With HSE06, we obtain for an Ag-for-Al substitution in Al7BN8 [Cm, monoclinic] (an ordered alloy, on the 4b site with 4 N neighbours at a mean 1.90 Å, with the pure elements as reservoirs) (remark: not checked against measurements) a formation energy with Fermi level at valence band top (charge -2) of 11.87 eV.
With HSE06 + transition-state theory with a kT/h prefactor, we obtain for Si DB with Si_2O backbonding near the HfO2/Si(001) interface (0.4 Å into the Si from interface 1, the upper (001) face of Si against HfO2, total charge 0, reaction: Si-H + NH3 → Si-NH2 + H2) (remark: one path at one site in one model; not checked against measurements) a log10 of the zero-point-corrected forward rate per second (at 125 °C) of -4.4 and a log10 of the zero-point-corrected forward rate per second (at 400 °C) of 2.9.
Calculations on Si2Cl6(ads) → 2 SiCl3(ads) on TaSi2(10-12) (Si-terminated) with a preadsorbed Br coverage of 6.5 nm⁻² (1.53 nm² cell) with harmonic transition-state theory on rev-vdW-DF2 (remark: this method missed its lab check on clean surfaces' barriers; the surface itself rearranges; the layer rearranges into a higher form than its reference, and a lower one may exist; may be too fast, as any rise to the separated fragments isn't counted; further bonds break past the saddle) yield a log10 of the forward rate constant in s⁻¹ (200 °C) of -20.6, a log10 of the forward rate constant in s⁻¹ (300 °C) of -14.7, a log10 of the forward rate constant in s⁻¹ (400 °C) of -10.6 and a log10 of the reaction probability per collision from the gas (300 °C, if the layer doesn't block it) of -28.4.
With DD-PBE0 on HSE06 geometries, we obtain for Zr on Al's site next to interstitial H in wurtzite AlN [P63mc] (charge +1, spin 1/2, about Cs symmetry, nucleus: Al with 4 N at 1.88 to 1.90 Å, 3.92 Å from the atom with the most spin, mean of 2 alike) (remark: this charge is never the stable one; the sign means little, as η is near 1) a quadrupole coupling eQVzz/h of ²⁷Al of 1.97 MHz.
With transition-state theory on r2SCAN+rVV10, we obtain for a single Ar atom on free-standing graphene with a 5-7-7-5 (Stone-Wales) defect (remark: not checked against measurements; bonds of the sheet break open; rough, by a factor of ten or more; no tunnelling) a log10 of the rate of crossing the barrier through the sheet in s⁻¹ (per opening, from the gas at 1 bar, 25 °C) of -235.4, a log10 of the prefactor for crossing the barrier through the sheet in s⁻¹ (per opening, from the gas at 1 bar, 25 °C) of 5.0, a log10 of the rate of crossing the barrier through the sheet in s⁻¹ (per opening, from the gas at 1 bar, 400 °C) of -101.1 and a log10 of the prefactor for crossing the barrier through the sheet in s⁻¹ (per opening, from the gas at 1 bar, 400 °C) of 5.3.
Calculations on an O atom (bonded to 2 Ga and 1 Zn; 3.73 Å from the defect) at an O vacancy with one H 2.5 Å away (charge -1; as H on metal; the missing O was bonded to 2 Ga and 2 Zn; the metals nearest to the vacant site are Zn at 1.6 Å, Ga at 2.1 Å, Ga at 2.2 Å, Zn at 2.4 Å and Ga at 3.6 Å) in amorphous GaZnO_x (Ga/Zn = 2/1) with r2SCAN (remark: not checked against measurements; a learned potential made the glass; metals trap two of the electrons; without the cell's charged background, about 0.2 eV higher per unit of positive charge; with the core hole its sign may differ) yield an initial-state O 1s binding-energy shift (relative to its element's mean in the defect-free film) of -0.39 eV and an initial-state O 1s binding-energy shift (relative to the same atom without the defect) of -0.20 eV.
With HSE06 on r2SCAN+rVV10 geometries, we obtain for Hf-doped wurtzite AlN with Hf on 6.25% of cation sites and charge-compensating vacancies on 2.08% of cation sites ((0001) film at -1% biaxial strain, one quasi-random Al44Hf3N48 cell, uniform polarization reversal through the layered hexagonal structure) a computed band gap (at the transition state) of 3.9 eV.
Calculations on the reaction Si3H8* → SiH3SiH2* + SiH3* on Si-terminated CoSi2(111) precovered with 1.8 PF3 per nm² (1.12 nm² cell) with harmonic transition-state theory on optB88-vdW//rev-vdW-DF2 (remark: the same calculation in rev-vdW-DF2 missed its lab check on clean surfaces' barriers; an adsorbed state may be short-lived) yield a log10 of the backward rate constant in s⁻¹ (300 °C, per site at unit coverages) of -4.5.